Simulation summary

Within r2SCAN+D3(BJ), SSb (P-3m1) (+1% biaxial strain parallel to (0001), zero out-of-plane strain) is found to have an E$_{strained}$ − E$_{unstrained}$ of 1.992 meV/atom and an average in-plane stress (σ$_{xx}$ + σ$_{yy}$)/2 (tensile > 0) of 1.219 GPa.